Simulation summary

Task: estimate the an independent-particle absorption spectrum (r2SCAN, shifted to HSE06's gap) result for CrScOS2 [Pnma, no. 62] (remark: by direct transitions alone, 0.29 eV above the indirect gap).
Answer: photon energy at which absorption reaches 1 per μm 2.63 eV